DFT results

crystal  symmetry  case  method  remark  result
LiZnAlTeO6  Pna21  -  r²SCAN  -  D_calc 5.28 g/cm3; energy above the convex hull of competing phases 62 meV/atom; cohesive energy 4.53 eV atom⁻¹
Hf3Mo9N16  P2/m  -  r²SCAN  the magnetic order is undecided  site magnetic moment (max.) 0.95 Bohr magnetons; magnetisation μ0M 0.04 T; magnitude of the spin polarization at the Fermi level 75 %
Sr4Bi2O  I4/mmm  -  SCAN  -  formation energy from the elements -1.64 eV atom⁻¹
Zr3Si2  P4/mbm  (310) slab  r²SCAN  -  E_vac − EF 3.78 eV
Bi2WO6  P212121  -  r²SCAN  -  bulk elastic modulus 56 GPa
Sr2NbO4  I4/mmm  (101) surface  r2SCAN+rVV10  -  γ_surf 1.04 J m-2
LaSi  Cmcm  -  r²SCAN  the magnetic order is undecided  site magnetic moment (max.) 0.07 Bohr magnetons; magnetisation μ0M 0.03 T; magnitude of the spin polarization at the Fermi level 19 %
BeAl4B2O10  P21/c  -  r²SCAN  -  bulk elastic modulus 238 GPa
KNO3  Pmmn  (121) slab  r2SCAN+rVV10  -  γ_surf 0.31 J m-2
Hf3O3N2  Cmcm  -  r²SCAN  -  bulk elastic modulus 194 GPa
La2Rh  R-3m  -  r²SCAN  -  formation energy from the elements -0.60 eV atom⁻¹
PbCuO2  Imma  -  r2SCAN+U  -  site magnetic moment (max.) 0.62 Bohr magnetons; magnetisation μ0M 0.00 T; lowest energy among non-FM spin configurations, referenced to FM -62 meV per magnetic atom
LiB4N4  C2/m  -  r2SCAN+rVV10  -  D_calc 2.15 g/cm3; energy above the convex hull of competing phases 46 meV/atom; cohesive energy 6.34 eV atom⁻¹
LaMo6O12  I4/m  -  HSE06  -  formation energy from the elements -2.09 eV atom⁻¹
PtB  P63/mmc  -  r²SCAN  -  formation energy from the elements 0.06 eV atom⁻¹
FeCo2NiPt2  Cmmm  -  r²SCAN  -  calculated bandgap energy 0.00 eV